Calculated properties

## Ruddlesden-Popper Sr$_2$TiO$_4$ supercell (4 f.u.) in which Zr replaces 1 of the Ti atoms, stress-free, space group P4/m
r2SCAN+rVV10 results
remark: not checked against measurements
effective CN of Zr atoms: 5.9
maximum atomic displacement of Zr relative to its ideal position: 0.00 Å
mean bond distance around Ti: 1.957 Å
minimum Ti bond distance d$_{min}$: 1.919 Å
effective CN of Ti atoms: 6
maximum atomic displacement of Ti relative to its ideal position: 0.00 Å

## e + TaCl$_2$(NH$_2$) → Cl + TaCl(NH$_2$)+ + 2e (dissociative ionization, gas phase)
B2GP-PLYP-D3(BJ)//ωB97X-D3(BJ) results
remark: not checked against measurements; a ground state's spin is unsure
reaction threshold energy from thermochemistry at 0 K: 12.03 eV